When LiSr$_{2}$Mg$_{2}$N$_{3}$ [C2/c, #15] is calculated with DFT-PBE, the theoretical band gap is 0.34 eV.